Within r2SCAN+rVV10, the reaction aniline → NHPh* + H* (by N-H scission) on bare NiAl(110) (0.92 nm² cell) is found to have a Bader charge of the reacting Ni atom at the transition state of -1.71 e, a Bader charge of the reacting Al atom at the transition state of 1.93 e, a Bader charge of the reacting N atom at the transition state of -1.35 e and a Bader charge of the reacting H atom at the transition state of 0.00 e.

Within transition-state theory on r2SCAN+rVV10, the reaction SiH3CH3(g) → SiH3* + CH3* (dissociative adsorption; SiH3 goes to the Si rest atom and CH3 to the Si adatom) at an adatom and the nearest rest atom (bare Si and bare Si) on clean Si(111)-2×2 with adatoms (computational cell spanning 1.54 nm^2) (remark: this method missed its lab check on barriers) is found to have a base-10 log of the elementary-step rate constant, in s⁻¹, from the adsorbed initial state at 800 °C of 5.1 and a base-10 log of the elementary-step rate constant, in s⁻¹, from the adsorbed initial state at 1000 °C of 5.9.

The etch step *Al + *NH2 + HCl(g) → *Al-Cl + NH3(g) (HCl turning NH2 into NH3) on AlN(0001), with NH2 on three in four of the top Al atoms and NH3 on the rest (1.00 nm² cell) was studied in r2SCAN+rVV10 (remark: other bonds change too; the polar slab has an unscreened field), where its Al–Cl distance of the newly created bond at the product geometry equals 2.20 Å.

the surface reaction CH2CH(ads) + O(ads) → CH2C(ads) + OH(ads) on Ru(10-11) was studied in optB88-vdW//rev-vdW-DF2 (remark: the same calculation in rev-vdW-DF2 missed its lab check), where its reaction barrier referenced to the separately adsorbed reactants equals 1.13 eV.

Within r2SCAN+rVV10, an unsupported (101) nanosheet comprising 8 cationic layers of orthorhombic Pca21-HfO2 (peroxide-type oxygen adsorption on both sides, 1 O per side per 36 Å² cell, polar c-axis) (remark: not checked against measurements; only metastable; rough) is found to have a singlet-to-triplet excitation energy of 3.5 eV.

Within ωB97M-V//r2SCAN+rVV10 with a CCSD(T) cluster correction, the reaction SiH3* → SiH2* + H* (decomposition of an adsorbed fragment; the group's H moves to a surface C atom that is bonded to its site) at two bonded surface atoms (Si-SiH3 and bare C) on otherwise H-covered 4H-SiC(11-20) (1.07 nm² cell) (remark: not checked against measurements) is found to have an E_rxn of -0.66 eV.

Within r2SCAN+rVV10, EtOH adsorbed on bare GaAs(110) (0.74 intact molecules per nm²) is found to have a surface deformation energy of 0.13 eV, a distortion energy of the adsorbate, E_dist,ads of 0.04 eV, an interaction energy of the strained adsorbate and surface in the distortion/interaction analysis of -1.27 eV and an E_ads,nl (nonlocal dispersion part of the adsorption energy) of -0.21 eV.

Within BEEF-vdW on rescaled rev-vdW-DF2 geometries, the W_Ni defect 3.8 Å beneath the Si-terminated (111) surface of NiSi2 (remark: the same calculation in rev-vdW-DF2 missed its lab check on pure metals) is found to have an incorporation energy of W in place of Ni with respect to crystalline W and ferromagnetic crystalline Ni of 2.25 eV.

AlN (wurtzite), Ca content 25% and Ta content 12.5% of cation sites (stress-free, Al30Ca12Ta6N48 SQS supercell, one configuration, monodomain) was studied in r2SCAN+rVV10 (remark: this method missed its lab check), where its piezoelectric strain coefficient d33 equals 27.5 pm/V, its piezoelectric strain coefficient d31 equals -8.6 pm/V, its piezoelectric strain coefficient d15 equals -4.5 pm/V and its clamped-film piezoelectric coefficient d33,f along c equals 15.67 pm/V.

A15 Mo3Ge (Pm-3n) (r2SCAN lattice parameters and atomic positions) was studied in LAK + Boltzmann transport with a constant mean free path (remark: the same calculation in r2SCAN missed its lab check; the mean Hall coefficient's sign depends on the scattering that is assumed), where its ordinary Hall coefficient R0 in the weak-field limit at 295 K (negative for electron-like carriers) equals -0.426 ×10⁻¹⁰ m³/C.

Within r2SCAN on r2SCAN+rVV10 geometries, a Hf atom (in C6H17HfN2; bonded to H and 2 N, and to 2 O of the surface) of the adsorbed product of the step O-Hf(NEtMe)3* + H2 → O-HfH(NEtMe)2* + HNEtMe (earlier: Hf(NEtMe)4 binds at O-H and loses NEtMe as HNEtMe) on low-cristobalite SiO2 (101) facet terminated by single silanols at 4.9/nm² (0.61 nm⁻² coverage) (remark: the product may have lower forms) is found to have an atoms-in-molecules (AIM) charge on Hf in the ground state of 2.35 e, a Bader charge on Hf in the core-hole state, including the charge of the hole of 2.34 e and a ΔN_Bader of the adsorbate (core-hole state minus ground state, overestimates charge transfer) of 0.23.

Within r2SCAN+rVV10, the reaction O-H* + O-AlCl2* → (O)2AlCl* + HCl (later ligand exchange; following O-H* + AlCl3 → O-AlCl2* + HCl; the grafted Al is bonded to one O and two OH of the surface) on hydroxylated α-Al2O3(0001) with 15.3 bridging OH/nm² (1.37 nm² simulation cell) (remark: the saddle covers only part of the step) is found to have a Bader charge of the reacting O atom at the transition state of -1.59 e, a Bader charge of the reacting H atom at the transition state of 0.56 e, a Bader charge of the reacting Al atom at the transition state of 2.56 e and a Bader charge of the reacting Cl atom at the transition state of -0.73 e.

Li in an interstitial position in zinc blende Si0.5Ge0.5 (atomically ordered alloy, minimum-energy site along the migration pathway) was studied in GGA-PBEsol (remark: a rival form or path lies close; not checked against measurements), where its elastic dipole P at charge +1, Fermi level at the valence band maximum, with Pij = P δij (positive for expansion of the host) equals 3.8 eV.

polar Pca2₁ Hf0.5Zr0.5O2 containing Sm on 18.8% of cation sites together with compensating O-site vacancies on 4.69% of O sites (zero pressure, one Hf13Zr13Sm6O61 SQS) was studied in r2SCAN+rVV10 (remark: not checked against measurements; the polar phase is strongly distorted; a more distorted form of the stress-free polar phase is lower), where its Hill bulk modulus, BH equals 195 GPa and its shear modulus (Voigt–Reuss–Hill average) equals 81 GPa.

Within r2SCAN on HSE06 geometries, Si on Ga's site next to a vacancy of Ga in wurtzite GaN (P63mc) (charge +1, spin 3/2, about C1 symmetry, nucleus: Ga with 4 N at 1.93 to 1.94 Å, 3.89 Å from the atom with the most spin, mean of 2 alike) (remark: a state with opposed spins is lower; the ground state is unsure; the isotropic part lacks core polarization; in a test radical the isotropic part was over 25% off the all-electron value) is found to have a gallium-69 contact hyperfine constant of -36.4 MHz and an axial hyperfine coupling constant b of ⁶⁹Ga (with A∥ = a + 2b) of -0.33 MHz.

the dissociation of adsorbed SiClF2 into adsorbed SiF2 and Cl on Ni/Si-terminated NiSi(010) (b < a < c setting) was studied in r2SCAN+rVV10//rev-vdW-DF2 (remark: not checked against measurements), where its ΔE of reaction with adsorbates at infinite separation equals -0.53 eV.

Within HSE06-D3//r2SCAN+rVV10, MoO2Cl2/rutile SnO2(110), hydroxylated (terminal OH: 4.7 nm⁻², bridging OH: 4.7 nm⁻²) (0.78 intact molecules per nm²) (remark: not checked against measurements; depends on the slab's thickness) is found to have an E_ads (negative for stable adsorption) of -1.10 eV.

Within HSE, a pair made of a C substitutional on N and a N-site vacancy in cubic BN (F-43m) (charge-state-specific ground-state geometry) (remark: not checked against measurements) is found to have a relaxation volume ΔV_rel of the 0 charge state of 0.8 Å^3, a min. slope of formation energy vs. (001) biaxial tensile strain across orientational variants of the defect, charge 0 of -42 meV/%, a largest (most positive or least negative) strain derivative of the formation energy among defect orientations, (001) biaxial tension, q = 0 of -11 meV/%, a rate of change of the formation energy with uniaxial-stress tensile strain along [110], q = 0, lowest value over orientations of -35 meV/% and a rate of change of the formation energy with uniaxial-stress tensile strain along [110], q = 0, highest value over orientations of -6 meV/%.

Within r2SCAN with semicore states, an In atom (bonded to 5 O at 2.07 to 2.20 Å) in amorphous InGaZnO4 generated with a cooling rate of 270 K/ps (pristine, quenched model 2) (remark: such values missed their lab check, which had only other elements; a learned potential made the glass) is found to have a quadrupole coupling constant C_Q of ¹¹⁵In of -201 MHz.

CH3NHCH(ads) on Co(0001) was studied in rev-vdW-DF2 (remark: this method missed its lab check), where its formation energy relative to CH4(g), NH3(g) and H2(g) equals 1.75 eV.

Within HSE06 on r2SCAN geometries, an In atom (bonded to 6 O; 3.55 Å from the defect) at interstitial H (charge -1; as H on metal; nearest metals In at 1.8 Å, In at 1.8 Å, In at 3.2 Å, In at 3.3 Å and In at 3.5 Å) in amorphous 10:1:1 indium-gallium-zinc oxide (remark: such values missed their lab check, which had only other elements; a learned potential made the glass; usually not the lowest form at this charge; includes a lasting rearrangement of the glass) is found to have a quadrupole coupling constant C_Q of ¹¹⁵In of 135 MHz.

the gas-phase dissociative ionization e⁻ + SiH3(CH2Ph) → SiH3 + CH2Ph⁺ + 2 e⁻ was studied in PBE0-D3(BJ)//ωB97X-D3(BJ) (remark: not checked against measurements), where its thermochemical threshold Eth(0 K) equals 10.32 eV.

Within scalar-relativistic CCSD(T), an isolated neutral Rb–Sr atom pair (lowest-energy state found, with respect to the isolated atoms) (remark: not checked against measurements) is found to have an interaction energy ΔE_int at 4 Å of 0.012 eV.

the reaction CuH* + H* → Cu* + H2* on Al-terminated θ-CuAl2(001) was studied in harmonic transition-state theory on rev-vdW-DF2 (remark: this method missed its lab check on barriers; the surface itself rearranges; the saddle is only one stage's, and another may be higher; DFT didn't follow the whole path), where its log10(k_rev/s⁻¹) at 300 °C, per site at unit coverages equals 8.1.

The reaction Bi (adatom) + As (top layer) → Bi (top layer) + As (adatom) (an adatom's exchange into the top layer) on clean Si(001)-2×1, with its top layer of As (2.36 nm² cell) was studied in r2SCAN+rVV10 (remark: not checked against measurements), where its E_rxn equals 0.77 eV and its ΔE_rxn, product at the best site found equals 0.62 eV.

Within GGA-PBEsol, C (Fd-3m) (in tension along [100], other stresses relaxed) (remark: not checked against measurements) is found to have an engineering strain corresponding to the ideal tensile strength of 37.5 %.

A Na substitutional on Mg in rock salt MgO (charge-state-specific ground-state geometry) was studied in DD-r2SCAN (remark: the supercell may bias an open shell's anisotropy; not checked against measurements), where its lowest eigenvalue of the elastic dipole tensor in charge state 0 (positive for lattice expansion) equals 6.7 eV, its intermediate eigenvalue of the elastic dipole tensor in charge state 0 (positive for lattice expansion) equals 6.9 eV and its P1 in the 0 charge state (elastic dipole principal values ordered P1 ≥ P2 ≥ P3, positive for dilatation of the crystal) equals 6.9 eV.

Si on Al's site in AlSb (F-43m) (charge +1, no free-carrier scattering) was studied in PBEsol (partly with r2SCAN force constants) + T-matrix and Boltzmann transport (remark: the same calculation in r2SCAN missed its lab check on dopants that give free carriers; the defect's scattering is probably a little low), where its 300 K lattice thermal conductivity at a defect density of 1E17 cm-3 equals 40.8 W/mK, its lattice thermal conductivity at 300 K for a defect concentration of 1 × 10¹⁸ cm⁻³ equals 40.7 W/mK, its lattice thermal conductivity at 300 K for a defect concentration of 1 × 10¹⁹ cm⁻³ equals 39.9 W/mK, its lattice thermal conductivity at 300 K for a defect concentration of 1 × 10²⁰ cm⁻³ equals 34.6 W/mK and its κL at 300 K with 1 × 10²¹ defects/cm³ equals 21.4 W/mK.

C in an interstitial position in monoclinic ZrO2 (charge +3, spin 1/2, about C1 symmetry, nucleus: Zr with 7 O at 2.02 to 2.37 Å, 4.56 Å from the atom with the most spin) was studied in HSE (remark: this charge is never the stable one), where its quadrupole interaction constant eQV_zz/h for zirconium-91 equals -38.9 MHz, its EFG asymmetry parameter η equals 0.30, its net unpaired spin inside the atomic Voronoi polyhedron equals 0.005 electrons, its site-projected net spin of s character (PAW sphere) equals 0.001 electrons and its d-orbital spin population in the atom's PAW sphere equals 0.004 electrons.

Within HSE, an O vacancy with added NH near the interface of amorphous SiO2 on amorphous InGaZnO4 (model 2) (1.3 Å into the amorphous InGaZnO4 from interface 2) (remark: one site in one model; the passivant doesn't stay bonded at the defect) is found to have a total spin magnetic moment (q = +4) of 0.00 Bohr magnetons.

Within HSE, polar Pca2₁ Hf0.5Zr0.5O2 containing Fe on 18.8% of cation sites together with compensating O-site vacancies on 4.69% of O sites (no applied stress, random alloy modelled by one Hf13Zr13Fe6O61 SQS, single-domain, axis convention: 1 the longest axis, 3 parallel to P on the fluorite-referenced branch) (remark: not checked against measurements; an electronic state is unsure) is found to have a C11 of 303 GPa, a C22 of 366 GPa, a C33 of 361 GPa, a C23 of 120 GPa, a C13 of 94 GPa and a C12 of 126 GPa.

The mean line of the regular Si atoms inside the amorphous Si3N4 in a stack of Si3N4 on polar-face Al0.25Ga0.75N was studied in r2SCAN ΔSCF on HSE06 geometries (remark: one small model of the interface), where its Si 2p core-level energy below the Al0.25Ga0.75N valence band maximum, with one-point calibration to experiment equals 100.35 eV.